Simulation summary

## (101)-oriented HfAgGe2 surface in P4/nmm, 10.7 Å thick layer
HISS results
D(E) averaged from about 0.2 eV below to about 0.2 eV above E_F: 0.452 states/eV per atom

## HfMo2Ga2 in P4/mbm
optB88-vdW results
D(E) averaged from about 0.2 eV below to about 0.2 eV above E_F: 0.400 states/eV per atom

## (110)-oriented inverse Heusler Mn2FeAl surface in F-43m, 4.0 Å thick layer
GGA-PBEsol results
remark: doubtful
D(E) averaged from about 0.2 eV below to about 0.2 eV above E_F: 1.109 states/eV per atom
spin polarization ratio near the Fermi energy: -22.27 %
largest single-site spin moment (m_max): 2.503 μB

## (010)-oriented Pt5NiGeSi2 surface in Amm2, 5.8 Å thick layer
GGA-PBEsol results
D(E) averaged from about 0.2 eV below to about 0.2 eV above E_F: 0.448 states/eV per atom

## (001)-oriented rock-salt ThN surface, 15.4 Å thick layer
r2SCAN+SOC results
D(E) averaged from about 0.2 eV below to about 0.2 eV above E_F: 0.440 states/eV per atom

## (010)-oriented BaZnInGa2 surface in Imm2, 11.3 Å thick layer
r2SCAN+SOC results
remark: doubtful
D(E) averaged from about 0.2 eV below to about 0.2 eV above E_F: 0.465 states/eV per atom

## (10-10)-oriented Ni2CuIn2 surface in P-3m1, 10.7 Å thick layer
LDA results
D(E) averaged from about 0.2 eV below to about 0.2 eV above E_F: 0.560 states/eV per atom

## Ta4Ru in I4/m
r2SCAN+D3(BJ) results
D(E) averaged from about 0.2 eV below to about 0.2 eV above E_F: 0.585 states/eV per atom